crystal  space group  case  method  remark  result
In3Cu8Hf  No. 156  neutral Hf_{Cu} (site 4 of 4), 36-atom cell  DFT-PBEsol  -  near-Fermi-level density of states (DOS, window half-width ≈ 0.4 eV) 0.399 states/eV per atom
Cu4Ni3  No. 160  Ag_{Cu} (site 1 of 4), 25% Ag  TM  -  near-Fermi-level density of states (DOS, window half-width ≈ 0.4 eV) 0.836 states/eV per atom; spin polarization P close to the Fermi level -42.16 %; net spin magnetization integrated over the cell 1.309 Bohr magnetons; maximum local spin moment 0.615 Bohr magnetons
Hf5C3Sn2  No. 12  neutral Vac_{Hf} (site 3 of 3), 30-atom cell  HISS  -  near-Fermi-level density of states (DOS, window half-width ≈ 0.4 eV) 0.240 states/eV per atom
Sc3Hf9Al22Ga2  P1  far pair  r²SCAN+SOC  -  near-Fermi-level density of states (DOS, window half-width ≈ 0.4 eV) 0.329 states/eV per atom
PdBiS  P213  Cl substituting for S, 1 in 8  DFT-r2SCAN  -  near-Fermi-level density of states (DOS, window half-width ≈ 0.4 eV) 0.317 states/eV per atom
Al3Cu2  No. 164  Fe_{Al} (11-fold site), 1 in 18  DFT (LDA)  -  near-Fermi-level density of states (DOS, window half-width ≈ 0.4 eV) 0.312 states/eV per atom; spin polarization P close to the Fermi level -20.78 %; net spin magnetization integrated over the cell 1.683 Bohr magnetons; maximum local spin moment 1.816 Bohr magnetons
La2AuAl7  C222  Sn substituting for Al (site 5 of 5), 1 in 21  v2-sregTM  -  near-Fermi-level density of states (DOS, window half-width ≈ 0.4 eV) 0.397 states/eV per atom
Zn2AgZr  No. 123  -  r²SCAN+SOC  -  near-Fermi-level density of states (DOS, window half-width ≈ 0.4 eV) 0.523 states/eV per atom
NiFe3  No. 139  Cu_{Fe} (site 1 of 2), 1 in 27  SOGGA  -  near-Fermi-level density of states (DOS, window half-width ≈ 0.4 eV) 1.228 states/eV per atom; spin polarization P close to the Fermi level -17.42 %; net spin magnetization integrated over the cell 68.36 Bohr magnetons; maximum local spin moment 2.482 Bohr magnetons
Zr3V3C  Fd-3m  Mo substituting for V (site 1 of 2), 1 in 12  r²SCAN+D3(BJ)  -  near-Fermi-level density of states (DOS, window half-width ≈ 0.4 eV) 1.097 states/eV per atom
AgCu4  C2/m  Mn substituting for Cu, 1 in 24  DFT-PBEsol  -  near-Fermi-level density of states (DOS, window half-width ≈ 0.4 eV) 0.322 states/eV per atom; spin polarization P close to the Fermi level -11.37 %; net spin magnetization integrated over the cell 3.912 Bohr magnetons; maximum local spin moment 3.677 Bohr magnetons
HfTa5C6  P4/mmm  neutral C vacancy (site 2 of 4), 48-atom cell  DFT-r2SCAN  -  near-Fermi-level density of states (DOS, window half-width ≈ 0.4 eV) 0.291 states/eV per atom
AuZr  No. 123  -  LDA (VWN)  -  near-Fermi-level density of states (DOS, window half-width ≈ 0.4 eV) 0.993 states/eV per atom
InCu3Ag2  No. 156  neutral Vac_{Cu} (site 3 of 6), 48-atom cell  DFT-HSE06  -  near-Fermi-level density of states (DOS, window half-width ≈ 0.4 eV) 0.272 states/eV per atom
Al2Pt3Mg3  No. 193  In_{Mg}, 1 in 12  DFT-r2SCAN  -  near-Fermi-level density of states (DOS, window half-width ≈ 0.4 eV) 0.323 states/eV per atom
AlGa2Rh4Y  No. 166  neutral Vac_{Rh} (14-fold site), 32-atom cell  DFT-r2SCAN  -  near-Fermi-level density of states (DOS, window half-width ≈ 0.4 eV) 0.332 states/eV per atom
Zn3Cu2Sc3  No. 189  -  DFT-PBEsol  -  near-Fermi-level density of states (DOS, window half-width ≈ 0.4 eV) 0.802 states/eV per atom
Sn3PtIr2La3  No. 157  Bi_{Sn}, 1 in 9  DFT-r2SCAN  -  near-Fermi-level density of states (DOS, window half-width ≈ 0.4 eV) 0.407 states/eV per atom
ZrHfCN  No. 99  neutral Vac_{N} (next to 2 Hf and 4 Zr), 48-atom cell  DFT-HSE06  -  near-Fermi-level density of states (DOS, window half-width ≈ 0.4 eV) 0.184 states/eV per atom
SnNiPdZr  No. 216  neutral Ni_{Sn}, 32-atom cell  MS-PBEl  -  near-Fermi-level density of states (DOS, window half-width ≈ 0.4 eV) 0.547 states/eV per atom
Ir  No. 139  Sc_{Ir}, 1 in 36  r²SCAN+D3(BJ)-ATM+SOC  -  near-Fermi-level density of states (DOS, window half-width ≈ 0.4 eV) 0.883 states/eV per atom
BaSrGa2Al2  P4mm  neutral Ga vacancy (site 1 of 2), 24-atom cell  DFT-HSE06  -  near-Fermi-level density of states (DOS, window half-width ≈ 0.4 eV) 0.364 states/eV per atom
AuSn4Sb3  Pmn21  -  DFT-PBEsol  -  near-Fermi-level density of states (DOS, window half-width ≈ 0.4 eV) 0.238 states/eV per atom; VRH shear modulus G 12.91 GPa; E_VRH 35.17 GPa; Voigt-Reuss-Hill Poisson ratio ν_VRH 0.362; longitudinal sound velocity vl (polycrystalline) 3.091 km/s; transverse acoustic velocity vT in polycrystalline form 1.437 km/s
RhIr4La2Ge3  No. 115  -  HSE12s  -  near-Fermi-level density of states (DOS, window half-width ≈ 0.4 eV) 0.420 states/eV per atom
Al3TiSc12  No. 123  Ta_{Sc} (site 1 of 5), 1 in 24  DFT-r2SCAN  -  near-Fermi-level density of states (DOS, window half-width ≈ 0.4 eV) 1.245 states/eV per atom
In2Sc6O  No. 225  -  DFT (LDA)  -  near-Fermi-level density of states (DOS, window half-width ≈ 0.4 eV) 1.047 states/eV per atom
TiMoMn4  F-43m  neutral Ti-on-Mo antisite, 24-atom cell  DFT (LDA)  -  near-Fermi-level density of states (DOS, window half-width ≈ 0.4 eV) 1.464 states/eV per atom
CuPS  No. 62  Se_{P}, 1 in 8  DFT-r2SCAN  -  near-Fermi-level density of states (DOS, window half-width ≈ 0.4 eV) 0.157 states/eV per atom
BaTaSe3  P63/mmc  -  DFT-HSE06  -  near-Fermi-level density of states (DOS, window half-width ≈ 0.4 eV) 0.226 states/eV per atom
GaAu3Mg4  No. 123  Zn_{Ga}, 1 in 4  DFT-HSE06  doubtful  near-Fermi-level density of states (DOS, window half-width ≈ 0.4 eV) 0.222 states/eV per atom
GaFe6Ge  No. 187  neutral N_{i}, 24-atom cell  AM05  -  near-Fermi-level density of states (DOS, window half-width ≈ 0.4 eV) 0.882 states/eV per atom; spin polarization P close to the Fermi level -30.07 %; net spin magnetization integrated over the cell 36.67 Bohr magnetons; maximum local spin moment 2.244 Bohr magnetons
CsCl-type InRh  No. 221  Sb_{In}, 1 in 16  r²SCAN+rVV10  -  near-Fermi-level density of states (DOS, window half-width ≈ 0.4 eV) 0.538 states/eV per atom